First-principles data

cubic MoW₇ (space group Im3̄m), Cᵢ / r²SCAN / binding energy for single-C insertion: -1.98 eV / effective volume of one added carbon atom: 8.9 Å3 / change in total cell magnetisation on addition of one carbon atom: 0.00 μ_B